With r2SCAN with HSE06's shift, we obtain for amorphous Si0.89Al0.11OxNy (N/(N+O) = 0.1) (remark: a learned potential made the glass) a calculated Tauc band gap of 6.179 eV and a refractive index at a wavelength of 633 nm of 1.555. With HSE, we obtain for As on Al's site in amorphous Al2O3 (mean over sites) (remark: this method failed its lab check; a learned potential made the glass) a trap level Et − Ev (2+/0) of 2.17 eV and a trap depth Ec − Et (2+/0) of 3.29 eV. With r2SCAN+rVV10, we obtain for amorphous B0.46Si0.31Zr0.23O1.77 (remark: a learned potential made the glass; this method failed its lab check; its conductivities tend to be low) a κAF at 600 K of 0.776 W/m·K. With r²SCAN, we obtain for amorphous Al0.51Y0.26Hf0.18Ti0.05O1.615 (remark: a learned potential made the glass) a static dielectric constant ε0 of 15.666.